DFT results

crystal & space group & case & functional & remark & result \\
\hline
triclinic Sn3Co2Y3 & No. 2 & bismuth replacing tin (BiSn) (3-fold site), 1 out of 12 & LDA & - & density of states within about 0.4 eV of the Fermi energy 0.700 states/eV per atom \\
orthorhombic AlGa3Ag4Ba2 & No. 21 & - & HSE06 & - & density of states within about 0.4 eV of the Fermi energy 0.510 states/eV per atom \\
orthorhombic Ga2IrHf5 & No. 69 & scandium replacing hafnium (ScHf) (6-fold site), 1 out of 20 & r2SCAN & - & density of states within about 0.4 eV of the Fermi energy 0.934 states/eV per atom \\
monoclinic AlCu2Pt & No. 12 & neutral copper antisite on the platinum site (CuPt), 36-atom supercell & LDA & - & density of states within about 0.4 eV of the Fermi energy 0.310 states/eV per atom \\
phi-AgIn2 & I4/mcm & Al substituting for Ag, 1 in 8 & HSE06 & - & density of states within about 0.4 eV of the Fermi energy 0.328 states/eV per atom \\
rhombohedral SnGe3Si10 & No. 160 & carbon replacing silicon (CSi) (site 7 of 10), 1 out of 30 & r2SCAN & - & density of states within about 0.4 eV of the Fermi energy 0.085 states/eV per atom \\
rhombohedral SnInNi3Se2 & No. 166 & phosphorus replacing selenium (PSe), 1 out of 8 & LAK & - & density of states within about 0.4 eV of the Fermi energy 0.448 states/eV per atom \\
NbSn5 & Pmma & - & PBEsol & - & density of states within about 0.4 eV of the Fermi energy 0.479 states/eV per atom \\
tetragonal Cr5MgS8 & No. 119 & - & optB86b-vdW & - & density of states within about 0.4 eV of the Fermi energy 0.330 states/eV per atom; electron spin polarization in an energy window around E_F 89.64 %; largest atomic spin magnetic moment 3.387 Bohr magnetons \\
UNI & - & neutral nitrogen monovacancy (VN) in a sheet, 24-atom supercell & PBEsol & doubtful & density of states within about 0.4 eV of the Fermi energy 1.633 states/eV per atom; electron spin polarization in an energy window around E_F 91.07 % \\
monoclinic Sn4S3Se3Te2 & No. 6 & - & SOGGA11 & - & density of states within about 0.4 eV of the Fermi energy 0.178 states/eV per atom \\
B2 cobalt aluminide & No. 221 & - & WC & - & density of states within about 0.4 eV of the Fermi energy 0.497 states/eV per atom \\
monoclinic SnIr6Sc5 & No. 12 & neutral iridium antisite on the scandium site (IrSc) (site 2 of 3), 24-atom supercell & r2SCAN & - & density of states within about 0.4 eV of the Fermi energy 0.424 states/eV per atom \\
TbRu4P12 & Im-3 & - & HSE12 & - & density of states within about 0.4 eV of the Fermi energy 0.113 states/eV per atom; electron spin polarization in an energy window around E_F -2.67 %; largest atomic spin magnetic moment 6.042 Bohr magnetons \\
cubic Ir4YCa & No. 216 & lutetium replacing yttrium (LuY), 1 out of 4 & HISS & - & density of states within about 0.4 eV of the Fermi energy 0.549 states/eV per atom \\
tetragonal AgMgSr2 & No. 123 & - & HSE06 & - & density of states within about 0.4 eV of the Fermi energy 0.724 states/eV per atom \\
hexagonal W2NbC3 & No. 187 & nitrogen replacing carbon (NC) (next to 6 W), 1 out of 12 & N12 & - & density of states within about 0.4 eV of the Fermi energy 0.306 states/eV per atom \\
rhombohedral ZnNiBe6 & No. 166 & gallium replacing beryllium (GaBe) (next to 10 Be, 1 Ni and 3 Zn), 1 out of 24 & HSE06 & - & density of states within about 0.4 eV of the Fermi energy 0.151 states/eV per atom \\
orthorhombic Ag5CuTi4 & No. 38 & - & r2SCAN+D3(BJ)-ATM & - & density of states within about 0.4 eV of the Fermi energy 0.645 states/eV per atom; electron spin polarization in an energy window around E_F 9.52 %; largest atomic spin magnetic moment 0.891 Bohr magnetons \\
WAl4 & Cm & Zn substituting for Al (site 4 of 7), 1 in 24 & r2SCAN & - & density of states within about 0.4 eV of the Fermi energy 0.334 states/eV per atom \\
Hf4Ti4C5 & R3m & - & HISS & - & density of states within about 0.4 eV of the Fermi energy 0.307 states/eV per atom \\
cubic WFr2F6 & No. 225 & antimony replacing tungsten (SbW), 1 out of 4 & r2SCAN & - & density of states within about 0.4 eV of the Fermi energy 0.701 states/eV per atom \\
BaPtBi & P-6m2 & neutral Pt-on-Bi antisite, 24-atom cell & r2SCAN+D3(BJ)-ATM+SOC & - & density of states within about 0.4 eV of the Fermi energy 0.640 states/eV per atom \\
tetragonal NiMgCaGe2 & No. 119 & zirconium replacing calcium (ZrCa), 1 out of 5 & PBEsol & - & density of states within about 0.4 eV of the Fermi energy 0.345 states/eV per atom \\
monoclinic CoSc2Si2 & No. 12 & neutral scandium monovacancy (VSc) (6-fold site), 30-atom supercell & r2SCAN & - & density of states within about 0.4 eV of the Fermi energy 0.574 states/eV per atom \\
trigonal AlNbZrC & No. 164 & - & r2SCAN & - & density of states within about 0.4 eV of the Fermi energy 0.361 states/eV per atom \\
hcp Pd & P63/mmc & - & r2SCAN-L & - & density of states within about 0.4 eV of the Fermi energy 1.889 states/eV per atom \\
HfIn2 & P4/mmm & Hg substituting for In, 1 in 16 & LDA & - & density of states within about 0.4 eV of the Fermi energy 0.719 states/eV per atom \\
orthorhombic In8Mg3Sr3 & No. 71 & yttrium replacing strontium (YSr) (17-fold site), doped with 11.1% yttrium & HSE06 & - & density of states within about 0.4 eV of the Fermi energy 0.318 states/eV per atom \\
HfCoGe & P-62c & - & PBEsol & - & density of states within about 0.4 eV of the Fermi energy 0.453 states/eV per atom \\
rhombohedral AlCuAg2Sc4 & No. 166 & - & r2SCAN & - & density of states within about 0.4 eV of the Fermi energy 0.753 states/eV per atom \\
monoclinic Au7Pd2Ca3 & No. 12 & strontium replacing calcium (SrCa) (20-fold site), 1 out of 9 & BEEF-vdW & - & density of states within about 0.4 eV of the Fermi energy 0.382 states/eV per atom \\